Computed values

Hf3VS2Se6 (P3m1); DFT-LDA; density of states within about 0.4 eV of the Fermi level: 0.325 states/eV per atom; spin polarisation near the Fermi level: 60.64 %; largest spin moment on one atom: 1.197 μB
Ta5Ga3 (I4/mcm), under biaxial strain of -0.8% in the (110) plane; r²SCAN; density of states within about 0.4 eV of the Fermi level: 0.529 states/eV per atom; energy relative to the unstrained cell: 2.681 meV/atom; mean in-plane stress, positive in tension: -3.206 GPa
CaRhAs (P213), at 4 gigapascals; vdW-DF-cx; density of states within about 0.4 eV of the Fermi level: 0.336 states/eV per atom
ordered Zr0.5Ti3.5AuAg (I4mm), under biaxial strain of +2.25% in the (001) plane; BEEF-vdW; density of states within about 0.4 eV of the Fermi level: 0.829 states/eV per atom
Ag8Al3Ga3 (Pm), Pm order with 67% unlike pairs; DFT-LDA; density of states within about 0.4 eV of the Fermi level: 0.284 states/eV per atom
Ca3Zn2Ga (P-3m1), biaxially strained by +1% in the (10-10) plane, cell otherwise fixed; GGA-PBEsol; density of states within about 0.4 eV of the Fermi level: 0.574 states/eV per atom; energy relative to the unstrained cell: 1.036 meV/atom; mean in-plane stress, positive in tension: 0.926 GPa
Fe2Ru9Zn (P4/mmm); r²SCAN (remark: doubtful); density of states within about 0.4 eV of the Fermi level: 1.042 states/eV per atom; spin polarisation near the Fermi level: 11.51 %; largest spin moment on one atom: 2.663 μB
InB2NAs2 (P3m1); DFT-LDA; density of states within about 0.4 eV of the Fermi level: 0.184 states/eV per atom
In4Al3NSb6 (R3m); GGA-PBEsol; density of states within about 0.4 eV of the Fermi level: 0.127 states/eV per atom
BaEu2Cu6Al3 (C2/m), under biaxial strain of +1.2% in the (010) plane; HSE; density of states within about 0.4 eV of the Fermi level: 0.424 states/eV per atom; spin polarisation near the Fermi level: -0.24 %; largest spin moment on one atom: 6.969 μB
ordered TaSnS3.5Se0.5 (P3m1); HSE; density of states within about 0.4 eV of the Fermi level: 0.239 states/eV per atom
LiCa5Zn5Sn (Imm2); r²SCAN; density of states within about 0.4 eV of the Fermi level: 0.505 states/eV per atom